Calculated properties

| Compound | Space group | Method | Result |
|---|---|---|---|
| AcPt$_{3}$Zn$_{2}$ | P6/mmm | r²SCAN | ratio of absorption cross-section to particle volume for a small sphere suspended in water at wavelengths of 400 to 700 nm 18 μm²/μm³; ratio of absorption cross-section to particle volume for a small sphere suspended in water at wavelengths of 700 to 1350 nm 4.3 μm²/μm³ |
| YSc$_{2}$InN | P4/mmm | r²SCAN | heat of formation -1.21 eV/atom |
| Zn$_{4}$TlP$_{3}$ | R$\bar{3}$m | r²SCAN | Zn 3d partial density of states at the Fermi level per eV per Zn atom 0.004; Tl 6s partial density of states at the Fermi level per eV per Tl atom 0.030; Tl 6p partial density of states at the Fermi level per eV per Tl atom 0.097; P 3p partial density of states at the Fermi level per eV per P atom 0.085 |
| La$_{3}$Ni$_{4}$Sb$_{4}$ | Immm | r²SCAN | unscreened intraband plasma energy 2.28 eV; smallest eigenvalue of the unscreened plasma frequency tensor 1.34 eV; lowest bulk plasmon energy 13.69 eV; total solar absorptance of an opaque surface 52 %; light transmittance τ$_{v}$ of a 10 nm layer 35 %; energy width ΔE of the hyperbolic window 0.00 eV |